Simulation summary

Q: What does r2SCAN+D3(BJ) give for Sr2TeBr2 (R-3m)?
A: The bulk modulus is 19 GPa.

Task: estimate the PET-OMAD-S (machine-learned potential) result for WHf4C5 (R3m).
Answer: bulk modulus 171 GPa

Q: What does vdW-DF-cx give for Rb4HgP2 (R-3m)?
A: The bulk modulus is 20 GPa.

Task: estimate the r²SCAN result for Ti5Fe3 (Cmmm).
Answer: bulk modulus 169 GPa

Q: What does MACE-MPA-0 (machine-learned potential) give for Cs2NaCrF6 (Fm-3m)?
A: The bulk modulus is 35 GPa.

Task: estimate the PET-OMAD-S (machine-learned potential) result for ordered Zn0.25Cd0.75Se0.25Te0.75 (R3m).
Answer: bulk modulus 43 GPa

Q: What does SevenNet-0 (machine-learned potential) give for Zr6AuBi2 (P-62m)?
A: The bulk modulus is 95 GPa.

Task: estimate the GGA-PBEsol result for MgSc2SiN4 (I-42m).
Answer: bulk modulus 156 GPa

Q: What does PET-OMat-S (machine-learned potential) give for Ga4NAs2Sb (R3m)?
A: The bulk modulus is 59 GPa.

Q: What does GGA-PBEsol give for Sc2AlCo3 (R-3m) (on the lattice of Sc2FeCo3)?
A: The bulk modulus is 181 GPa.

Q: What does HSE give for YGaBr6 (Fm-3m)?
A: The bulk modulus is 35 GPa.

Q: What does SevenNet-0+D3(BJ) (machine-learned potential) give for SrCa4MgS6 (C2/m)?
A: The bulk modulus is 65 GPa.

Task: estimate the PET-OMAD-S (machine-learned potential) result for Sc5PdSn4 (P4/mmm).
Answer: bulk modulus 75 GPa

Task: estimate the r²SCAN result for FeNi2S4 (C2/m) (remark: doubtful: it relaxed to a cell whose proportions differ from the given one's by over 8%).
Answer: bulk modulus 80 GPa

Task: estimate the SevenNet-0 (machine-learned potential) result for HfMgTi2Sb2 (I4mm).
Answer: bulk modulus 72 GPa

Q: What does EAM (force field) give for Pd2Cu5 (C2/c)?
A: The bulk modulus is 132 GPa.